crystal  space group  case  method  remark  result
the gas-phase insertion SnCl2 + GeH2 → Sn(GeH2Cl)Cl  -  -  ωB97X-D3(BJ)  the bond is only partly broken in the product  Hirshfeld partial charge on Sn in the reaction product 0.31 e; Hirshfeld partial charge on Ge in the reaction product 0.17 e
gaseous SbCl2(NEtMe)  -  name: dichloro(ethylmethylamido)antimony  PBE0-D3(BJ)//ωB97X-D3(BJ)  not checked against measurements; the ion is at best metastable  adiabatic ionization potential 7.87 eV
Co  P63/mmc  cleavage through a sheet of interstitial He in the (0001) plane, 4.78 He per nm² or 1 per 4 primitive cells of the plane, neutral cell, cut between atomic planes 1.98 Å apart  GGA-PBEsol  -  cleavage stress σ at an opening of 2.2 Å (unrelaxed) 4.48 GPa
amorphous In-Zn oxide (In:Zn = 1:5)  -  O atom (bonded to 1 In and 3 Zn; 2.65 Å from the defect) at an O vacancy holding one H (charge -1; as H on metal; the missing O was bonded to 1 In and 3 Zn; nearest metals Zn at 1.8 Å, Zn at 2.0 Å, Zn at 2.2 Å, In at 2.7 Å and Zn at 3.0 Å)  HSE06 on r2SCAN geometries  such values missed their lab check; a learned potential made the glass; it may ionize in a larger cell; metals trap two of the electrons, and in HSE06 such forms are almost never as stable as charge +1; includes a lasting rearrangement of the glass  C_Q (e²qQ/h) of ¹⁷O 1.32 MHz
non-crystalline In-Zn oxide of metal composition In:Zn = 2:1  -  In atom (bonded to 5 O; 3.75 Å from the defect) at an O vacancy with one H 2.5 Å away (charge -1; as H on metal; the missing O was bonded to 4 In; the metals nearest to the vacant site are In at 1.6 Å, In at 1.9 Å, In at 2.4 Å, In at 2.6 Å and Zn at 3.6 Å)  r²SCAN  such values missed their lab check, which had only other elements; a learned potential made the glass; it may ionize in a larger cell; metals trap two of the electrons, and in HSE06 such forms are almost never as stable as charge +1; the sign means little, as η is near 1  ¹¹⁵In quadrupole coupling C_Q (eQV_zz/h) 162 MHz; asymmetry parameter η of the electric field gradient tensor 0.90
pristine β-Ga$_2$O$_3$(010)  -  surface O atom (bonded to 2 Ga, and to Ge of the adsorbate; level with the adsorbate-free surface's top heavy atom) beside reacted GeH4 (split into GeH3 (on O) and H (on Ga)), surface concentration Γ = 0.73 nm⁻²  r2SCAN ΔSCF on r2SCAN+rVV10 geometries  its lab check passed, but had no case like this; the surface is metastable, as it has a lower form; other products may be lower  O 1s BE (vs. E$_{vac}$ of the adsorbate-free surface, one-point calibration to experiment) 537.07 eV; binding energy offset of the oxygen 1s photoemission peak from the substrate's own peak 0.73 eV; O 1s XPS shift due to initial-state effects, measured from the substrate's own peak 0.60 eV; O 1s core-level shift from the substrate line (final-state part only) 0.13 eV
alpha-Al$_2$O$_3$  -  C-on-Al substitution adjacent to a Ge-on-Al substitution, charge 0, C3 symmetry, local vibrational mode: the only one  r²SCAN  its lab check passed, but had no case like this  harmonic vibrational frequency 978 cm⁻¹; harmonic LVM frequency (defect carbon as ¹³C instead of ¹²C) 949 cm⁻¹
hydroxylated m-ZrO$_2$(-111) at a bridging OH coverage of 4.5 nm⁻²  -  Cl atom (bonded to Mo; one of 2 alike) of intact adsorbed MoOCl4, surface concentration Γ = 0.75 nm⁻²  HSE06 ΔSCF on r2SCAN+rVV10 geometries  its lab check passed, but had no case like this; a bond of the surface opens  Cl 2p3/2 BE (vs. E$_{vac}$ of the adsorbate-free surface, one-point calibration to experiment) 202.92 eV
(CH₃)₂NNH₂(a) → N(CH₃)₂(a) + NH₂(a) on Ir(111) precovered with 7.8 × 10¹⁴ NH/cm²  -  1.03 nm² of surface per periodic cell  rev-vdW-DF2  this method missed its lab check on clean surfaces' barriers; the layer has a lower arrangement that the search missed  E$_{TS}$ − E$_{IS}$, with the adsorbed reactant as initial state 0.71 eV
V_Ge center in the near-interface region of SiO$_2$-on-Si$_{0.5}$Ge$_{0.5}$(001) with Si$_{0.5}$Ge$_{0.5}$ strained in plane to Si  -  3.3 Å deep in Si$_{0.5}$Ge$_{0.5}$ from interface 2, site coordinated by 2 Ge and 2 Si  HSE  one site in one model  total spin magnetization in charge state -1 1 μB; shortest interatomic distance across the vacant site, Si-Ge, for charge state q = -1 2.92 Å; largest Hirshfeld atomic magnetic moment, on Si, in charge state -1 0.31 μB
amorphous Ga-Zn oxide (Ga:Zn = 1:5)  -  Ga atom (bonded to 4 O at 1.83 to 1.85 Å), defect-free, quenched sample 3  r²SCAN  such values missed their lab check; a learned potential made the glass  ⁷¹Ga quadrupolar coupling constant C_Q 11.7 MHz; asymmetry parameter η of the electric field gradient tensor 0.59
Ni(PF$_3$) adsorbate on delta-Ni$_2$Si(100) indexed with b < a < c, Ni termination, precovered with PF$_3$ at 1.9 nm⁻²  -  slab area 1.05 × 10⁻¹⁴ cm² per cell  rev-vdW-DF2  -  adsorbate net charge from Bader charge analysis -0.13 e; work-function difference between the surface with and without the adsorbate 0.12 eV; maximum harmonic vibrational wavenumber of the adsorbate 828 cm⁻¹
monoclinic HfO$_2$  -  In-on-Hf substitution adjacent to an In-on-Hf substitution, charge -1, spin 1/2, about C1 symmetry, nucleus: O with 3 Hf at 2.04 to 2.15 Å, 2.74 Å from the atom with the most spin  HSE  this charge is never the stable one  isotropic ¹⁷O hyperfine constant A$_{iso}$ -9.79 MHz; ¹⁷O anisotropic hfi parameter (A∥ − a)/2 -8.86 MHz; oxygen-17 quadrupole coupling constant (QCC) -1.22 MHz; η$_Q$ 0.71; net unpaired spin inside the atomic Voronoi polyhedron 0.050 electrons; s-orbital spin population in the atom's PAW sphere 0.002 electrons
interstitial hydrogen in amorphous indium magnesium oxide (In:Mg = 5:1)  -  mean for oxygen sites bound to 3 In  r²SCAN  a learned potential made the glass; not checked against measurements  site energy relative to the O-site mean in charge state +1 -0.21 eV
AlN(10-10) with one F on each top Al and one H on each top N  -  recoil ejection of AlF from the surface, single trajectory, recoil energy 14.74 eV, whole AlF group kicked along the outward surface normal, 3 Al–N bonds to the surface, group's Al atom 1.56 Å below the topmost atom, 0.93 nm² cell, 0 K  r2SCAN molecular dynamics  -  F$_{restoring}$ on AlF at t = 6.91 fs 5.16 eV/Å; F$_{restoring}$ on AlF at t = 14.17 fs 6.26 eV/Å; F$_{restoring}$ on AlF at t = 22.4 fs 5.83 eV/Å; F$_{restoring}$ on AlF at t = 32.9 fs 4.74 eV/Å; F$_{restoring}$ on AlF at t = 46.4 fs 2.72 eV/Å; F$_{restoring}$ on AlF at t = 62.9 fs 2.06 eV/Å
clean TiN(100)  -  ordered monolayer of the thiol C7H8S (R-SH → RS* + ½ H2, R = benzyl), surface density 3.2 molecules per nm², 2 in each cell  BEEF-vdW on rev-vdW-DF2 geometries  not checked against measurements  per-molecule reaction energy ΔE$_r$ (from the uncoated surface and gaseous reactant, ΔE$_r$ < 0 favorable) -1.25 eV; φ (uncoated substrate) 3.14 eV
Janus monolayer of SnS-type Ge$_2$STe with the GeS half above and the GeTe half below  -  coherent polarization switching at fixed lattice, s = path length over all atoms  r2SCAN+rVV10  not checked against measurements; the gap closes away from the polar form, so it's sensitive to the k-mesh  energy at reaction coordinate s = 0.4 Å with respect to the initial structure 205.4 meV per 4-atom cell; energy at reaction coordinate s = 0.84 Å with respect to the initial structure 288.0 meV per 4-atom cell; energy at reaction coordinate s = 1.26 Å with respect to the initial structure 259.1 meV per 4-atom cell; energy at reaction coordinate s = 1.66 Å with respect to the initial structure 101.7 meV per 4-atom cell; energy at reaction coordinate s = 1.93 Å with respect to the initial structure 211.6 meV per 4-atom cell; energy at reaction coordinate s = 2.3 Å with respect to the initial structure 299.8 meV per 4-atom cell
low-cristobalite SiO$_2$(101) carrying 4.9 single (Q³) SiOH groups per 100 Å²  -  reaction O-H* + Ti(NEtMe)4 → O-Ti(NEtMe)3* + HNEtMe (first ligand exchange), simulation box cross-sectional area: 1.63 nm2  r2SCAN+rVV10  the saddle covers only a later part of the step  TS bond length of the new H-N bond 1.04 Å; TS bond length of the new Ti-O bond 2.79 Å; TS bond length of the scissile O-H bond 1.70 Å; TS bond length of the scissile Ti-N bond 2.19 Å
amorphous In-Ga-Zn oxide (In:Ga:Zn = 3:2:1)  -  O atom (bonded to 2 In, 1 Ga and 1 Zn at 1.94 to 2.20 Å), defect-free, quenched sample 3  HSE06 on r2SCAN geometries  such values missed their lab check; a learned potential made the glass  C_Q (e²qQ/h) of ¹⁷O -2.72 MHz
Ar solute at the CSL-matched Cu(111)‖Ru(0001) interface  -  substitution at the most open Cu site, coverage one solute per 0.72 nm², 13:12 surface-cell coincidence, twist 16.1°, Ru strained -2.7%/-2.7%  r²SCAN  not checked against measurements; an idealized interface, with no sites tried inside the Ru  ΔE$_{seg}$ (bulk Cu substitutional reference, negative = exothermic segregation) -0.54 eV
O interstitial near SiO$_2$ on polar-face 4H-SiC  -  2.2 Å into the 4H-SiC from interface 2, the C face, (000-1), of 4H-SiC against SiO2, bonded to 3 Si at charge +2, bonded to 1 C + 2 Si at charge -2  HSE  one site in one model; involves a charge that breaks a bond of the interface's own; this method missed its lab check  isotropic C-13 hyperfine coupling of the atom with the largest spin density, charge state -1 69.7 MHz
non-crystalline In-Ga oxide of metal composition In:Ga = 1:1  -  Ga atom (bonded to 4 O; 3.91 Å from the defect) at an O vacancy (charge 0; the missing O was bonded to 1 In and 2 Ga; nearest metals Ga at 1.4 Å, In at 1.9 Å, Ga at 2.2 Å, In at 3.6 Å and Ga at 3.7 Å)  r²SCAN  such values missed their lab check; a learned potential made the glass  ⁷¹Ga quadrupolar coupling constant C_Q -10.3 MHz; asymmetry parameter η of the electric field gradient tensor 0.48
Si  -  substitutional Al adjacent to an interstitial C atom, spin magnetic moments of 1 and 0 μB in charge states 0 and -1, respectively, metastable in charge state -1  r²SCAN  this method missed its lab check  acceptor level (0/−) above E$_v$ 0.66 eV; acceptor level (0/−) below E$_c$ 0.12 eV
reaction Ru(CH2CHCH2)2(cod)* → Ru(CH2CHCH2)(CH2CCH2)(cod)* + H* on Ru(0001) precovered with 10.1 H per nm²  -  1.59 nm² cell, cod: 1,5-cyclooctadiene  harmonic transition-state theory on RPBE//rev-vdW-DF2  the search may have missed a lower arrangement of the layer; may be too fast, as any rise to the separated fragments isn't counted; the reactant is unbound in this method, so this means little  log10 of the forward rate constant in s⁻¹ at 200 °C 5.2; log10 of the forward rate constant in s⁻¹ at 300 °C 6.5; log10 of the forward rate constant in s⁻¹ at 400 °C 7.4
Al(EtCp)I adsorbed on Al-terminated Ni2Al3(10-11)  -  -  rev-vdW-DF2  some starts fell apart, so it may be short-lived  shortest bond from adsorbate Al to surface Al 2.64 Å; smallest bond length between C of the adsorbate and Al of the surface 2.07 Å; smallest bond length between I of the adsorbate and Al of the surface 2.80 Å; longest C-C bond length in the adsorbate 1.55 Å; d_Al–C of the adsorbed species 1.98 Å; d_Al–I of the adsorbed species 2.83 Å
gaseous SnF(hmds)  -  name: (bis(trimethylsilyl)amido)fluorotin  binary-encounter-Bethe (BEB) theory on Hartree-Fock orbitals with an ωB97M-V threshold  not checked against measurements  electron collisional ionisation rate coefficient in a Maxwellian plasma with kT_e = 2 eV 6.4e-16 m³/s; electron collisional ionisation rate coefficient in a Maxwellian plasma with kT_e = 3 eV 5.3e-15 m³/s; electron collisional ionisation rate coefficient in a Maxwellian plasma with kT_e = 5 eV 3.6e-14 m³/s; electron collisional ionisation rate coefficient in a Maxwellian plasma with kT_e = 10 eV 2e-13 m³/s
non-crystalline Ga-Zn oxide of metal composition Ga:Zn = 1:2  -  Zn atom (bonded to 4 O at 1.95 to 2.12 Å), pristine structure from quench run 4  r²SCAN  such values missed their lab check; a learned potential made the glass  ⁶⁷Zn quadrupolar coupling constant C_Q 30.4 MHz; asymmetry parameter η of the electric field gradient tensor 0.55
AgCl(100) facet  -  reaction Ag* + Cl* + H(Me2amd)(g) → Ag(Me2amd)* + HCl(g) (Me2amd = N,N'-dimethylacetamidinate) at a top Ag atom (originally bonded to 4 Cl), periodic surface cell, 1.81 nm² in area  HSE06-D3(BJ)//r2SCAN+rVV10  not checked against measurements; the whole slab distorted, so it may not be the real surface  energy change on ligand uptake 0.71 eV
AlH(CH$_3$)$_2$* → AlH(CH$_3$)* + CH$_3$* over Al$_3$Sc(111) terminated by Al and Sc, Cl precoverage 8.6 nm⁻²  -  slab area 1.16 × 10⁻¹⁴ cm² per cell  rev-vdW-DF2  this method puts whole depositions too far uphill; an adsorbed state may be short-lived  ΔE of reaction with adsorbates at infinite separation -0.03 eV
single Zr adatom at a close-packed step on the Ag(100) surface  -  -  GGA-PBEsol  the same calculation in r2SCAN+rVV10 missed its lab check on barriers; the adatom is metastable, as it's lower once it enters or rearranges the surface; functionals disagree on its spin  E$_a$ for hopping along the step foot 0.449 eV; step-descent barrier by hopping, from the upper step edge 1.321 eV; descent saddle-point energy for the exchange mechanism, relative to the upper-edge adsorption site 0.196 eV
Cl:Si$_{0.5}$Ge$_{0.5}$(100)-2×1 with one terminal Cl on each of the two atoms of every dimer  -  one impact of a neutral 50 eV Ar atom, 75° off-normal incidence, trajectory 1.96 Å from Cl sitting 2.0 Å above the top and 1.78 Å from Cl sitting 1.9 Å above the top, 0 K substrate, depths referenced to the uppermost host atom, positive downward, negative above it  r2SCAN molecular dynamics  one trajectory, not a mean  projectile–nearest-atom separation at 137.9 fs 4.05 Å
SiO$_2$/GaN(1-100)  -  Ga atom (bonded to 1 O at 1.84 Å, 2 N at 2.00 to 2.03 Å and 1 Ga at 2.61 Å; 1.8 Å from the defect's centre; 0.8 Å into the GaN from the interface) at an N vacancy (charge -1; 0.6 Å into the GaN from the interface) in a stack  r2SCAN ΔSCF on HSE06 geometries  atoms' shifts narrowly missed their lab check; one small model of the interface  ΔBE(Ga 2p) vs. the interior average of defect-free GaN -0.96 eV